DFT results

Q: What does r2SCAN give for Pd8Al2B (space group C2/m)?
A: The imaginary part of the interband dielectric function at 3 eV is 9.8 and the imaginary part of the interband dielectric function at 5 eV is 6.1.

Task: estimate the r2SCAN result for CoCuZnGa (space group P4mm).
Answer: imaginary part of the interband dielectric function at 0.5 eV 53, imaginary part of the interband dielectric function at 0.75 eV 28, imaginary part of the interband dielectric function at 1 eV 20, imaginary part of the interband dielectric function at 1.25 eV 24, imaginary part of the interband dielectric function at 1.5 eV 23 and imaginary part of the interband dielectric function at 2 eV 14

Q: What does r2SCAN give for YCuGa6 (space group P4/mmm)?
A: The imaginary part of the interband dielectric function at 0.5 eV is 128, the imaginary part of the interband dielectric function at 0.75 eV is 83, the imaginary part of the interband dielectric function at 1 eV is 47, the imaginary part of the interband dielectric function at 1.25 eV is 37, the imaginary part of the interband dielectric function at 1.5 eV is 29 and the imaginary part of the interband dielectric function at 2 eV is 27.

Task: estimate the r2SCAN result for Zr4GeP (space group P4/mcc).
Answer: imaginary part of the interband dielectric function at 0.5 eV 56, imaginary part of the interband dielectric function at 0.75 eV 35, imaginary part of the interband dielectric function at 1 eV 34, imaginary part of the interband dielectric function at 1.25 eV 30, imaginary part of the interband dielectric function at 1.5 eV 27 and imaginary part of the interband dielectric function at 2 eV 19

Q: What does r2SCAN give for Zr4AuN2 (space group Cmcm)?
A: The imaginary part of the interband dielectric function at 0.5 eV is 53, the imaginary part of the interband dielectric function at 0.75 eV is 44, the imaginary part of the interband dielectric function at 1 eV is 40, the imaginary part of the interband dielectric function at 1.25 eV is 24, the imaginary part of the interband dielectric function at 1.5 eV is 22 and the imaginary part of the interband dielectric function at 2 eV is 17.

Task: estimate the r2SCAN result for D019 TiCo3 (space group P63/mmc).
Answer: imaginary part of the interband dielectric function at 0.5 eV 54, imaginary part of the interband dielectric function at 0.75 eV 33, imaginary part of the interband dielectric function at 1 eV 26, imaginary part of the interband dielectric function at 1.25 eV 32, imaginary part of the interband dielectric function at 1.5 eV 29 and imaginary part of the interband dielectric function at 2 eV 37

Q: What does r2SCAN give for SrCa2Cu2Ge2 (space group R-3m)?
A: The imaginary part of the interband dielectric function at 3 eV is 11 and the imaginary part of the interband dielectric function at 5 eV is 5.4.

Task: estimate the r2SCAN result for La2ScMgO (space group P4/mmm).
Answer: imaginary part of the interband dielectric function at 3 eV 8.5 and imaginary part of the interband dielectric function at 5 eV 3.4